Task: estimate the HSE06 hybrid DFT result for tetragonal As1 Bi1 Ga1 In1 (P-4m2).
Answer: K0 49 GPa

Q: What does DFT (PBEsol) give for LuNiZn4 (P-6m2)?
A: The K0 is 111 GPa.

Task: estimate the PET-OMAD-S (machine-learned potential) result for NaLiZrSe3 (C2/m).
Answer: K0 39 GPa

Task: estimate the rVV10 result for Lu3ScC2Cl4 (Pm) (remark: doubtful: it relaxed to a cell whose proportions differ from the given one's by over 8%).
Answer: K0 47 GPa

Q: What does MACE-MPA-0 (machine-learned potential) give for orthorhombic O6 Pb1 Sr1 Ti2 (Pmm2)?
A: The K0 is 80 GPa.

Task: estimate the DFT (PBEsol) result for rhombohedral I6 K1 Rb2 Y1 (R-3).
Answer: K0 10 GPa

Task: estimate the DFT (PBEsol) result for hexagonal ordered SrCuSi0.5Ge0.5 (P-6m2).
Answer: K0 61 GPa

Task: estimate the HSE06 hybrid DFT result for orthorhombic Ga4 N1 P2 Sb1 (Pmm2).
Answer: K0 89 GPa

Q: What does CAM-B3LYP give for tetragonal Ge2 Nb1 O8 Sc1 (I-4)?
A: The K0 is 229 GPa.

Task: estimate the DFT (PBEsol) result for rhombohedral In1 La3 S6 (R3).
Answer: K0 60 GPa

Q: What does DFT (PBEsol) give for trigonal Au2 La1 Mg1 Zn2 (P-3m1)?
A: The K0 is 87 GPa.

Task: estimate the DFT (PBEsol) result for monoclinic As2 Ge1 Mg1 O8 (C2/m).
Answer: K0 81 GPa